First-principles data

Within PET-OMAD-S (machine-learned potential), ZnTe in F-43m (+3.6% biaxial strain in the (001) plane, other dimensions held) is found to have a total energy per atom referenced to zero strain of 22.19 meV/atom and a direction-averaged in-plane stress σ_ip (positive for tension) of 3.285 GPa.